{"compound": "rhombohedral Bi₂Se₃", "space_group": "R3̄m, rhombohedral", "system": "Pd substituting for Bi", "method": "DFT-HSE06", "distance from the Pd atom to its nearest neighbour, Se (charge +1) [Å]": 2.52, "displacement of the Pd atom from the lattice site (charge +1) [Å]": 0.36, "distance from the Pd atom to its nearest neighbour, Se (charge 0) [Å]": 2.52, "displacement of the Pd atom from the lattice site (charge 0) [Å]": 0.31, "distance from the Pd atom to its nearest neighbour, Se (charge -1) [Å]": 2.50, "displacement of the Pd atom from the lattice site (charge -1) [Å]": 0.32}
{"compound": "orthorhombic Sb2Se3", "space_group": "Pnma", "system": "Pd on Sb's site, on the 4c site with 5 Se neighbours at a mean 2.84 Å", "method": "DD-RSH-CAM", "distance from the Pd atom to its nearest neighbour, Se (charge -3) [Å]": 2.42, "displacement of the Pd atom from the lattice site (charge -3) [Å]": 1.41}